Computed values

| compound | system | theory | remark | result |
|---|---|---|---|---|
| adsorbed Ru(cyclo-C(CHCH₃)CHCHCHCH) on the (0001) facet of ruthenium | - | r2SCAN+rVV10//rev-vdW-DF2 | the same calculation in rev-vdW-DF2 missed its lab check | E_form (ref. Ru(s), CH₄(g), H₂(g)) 7.00 eV |
| ring-C6 adsorbed on Si-terminated Mo3Si(110) | ring-C6: a ring of bare carbon atoms | r2SCAN+rVV10//rev-vdW-DF2 | the same calculation in rev-vdW-DF2 missed its lab check | E_f (vs. CH₄(g), H₂(g)) 12.54 eV |
| atomic hydrogen adsorbed on iridium (111) with carbon preadsorbed at 3.9 atoms/nm² | 1.03 nm² cell | optB88-vdW//rev-vdW-DF2 | the same calculation in rev-vdW-DF2 missed its lab check on clean surfaces; the layer rearranges into a lower form than its reference; the search may have missed a lower arrangement of the layer | formation energy relative to H₂(g) -0.35 eV; change in adsorption energy relative to the clean surface (positive = weaker binding) 0.12 eV |
| CH₂CCH on Ni/Si-terminated NiSi(111) | - | RPBE//rev-vdW-DF2 | the same calculation in rev-vdW-DF2 missed its lab check | E_f (vs. CH₄(g), H₂(g)) 3.69 eV |
| Mo(110) with adsorbed SiBr | - | optB88-vdW//rev-vdW-DF2 | the same calculation in rev-vdW-DF2 missed its lab check | formation energy E_f with respect to gaseous SiH₄, HBr and H₂ -2.44 eV |
| Cl on O's site in amorphous InGaZnO4 of low density (4.75 g/cm³) | at an O site originally bonded to Zn at 1.95 Å, Zn at 2.00 Å, Zn at 2.05 Å, In at 2.06 Å, Fermi level at the conduction band minimum, against ½Cl2 and ½O2 | DD-PBE0 | a learned potential made the glass; not checked against measurements; one site in one model; includes a lasting rearrangement of the glass | charged-state formation energy (q = +1) 1.98 eV; charged-state formation energy (q = -1) 1.14 eV |
| the Al vacancy on fcc Al(111) | in a larger cell of 150 sites, ideal cut | r2SCAN | not checked against measurements | energy of formation, E_f, measured from the bulk 0.52 eV |
| interstitial O₂ in a-InGaZnO with In:Ga:Zn = 1:3:2 | at a site beside a void where it rests at charge 0 as a triplet O2 molecule, with O bonded to no metal, and O bonded to no metal, Fermi level at the conduction band minimum, against O2 gas | r2SCAN | a learned potential made the glass; not checked against measurements, and a related check on crystals missed; without dispersion; one site in one model | charged-state formation energy (q = 0) 0.40 eV; charged-state formation energy (q = -1) 0.27 eV; charged-state formation energy (q = -2) -0.10 eV |